First-principles data

With harmonic transition-state theory on optB88-vdW//rev-vdW-DF2, we obtain for the reaction (CH3)3CNH2* → CH3C(CH2)(CH3)NH2* + H* on Ir(111) precovered with 1.9 (Cp) per nm² (1.61 nm² cell) (remark: the same calculation in rev-vdW-DF2 missed its lab check on clean surfaces' barriers; the layer has a lower arrangement that the search missed; any barrier to entering the layer is left out; may be too fast, as any rise to the separated fragments isn't counted) a log₁₀ of the reaction probability per gas-surface collision at 300 °C, without blocking by the layer of -1.2.
Calculations on the reaction Ru(tmm)(CO)3* → Ru(tmm)(CO)2* + CO* on Ru(10-15) precovered with 11.8 H per nm² (1.69 nm² cell, tmm: trimethylenemethane) with harmonic transition-state theory on optB88-vdW//rev-vdW-DF2 (remark: the same calculation in rev-vdW-DF2 missed its lab check on clean surfaces' barriers; may be too fast, as any rise to the separated fragments isn't counted) yield a log₁₀ of the reaction probability per gas-surface collision at 300 °C, without blocking by the layer of 0.0.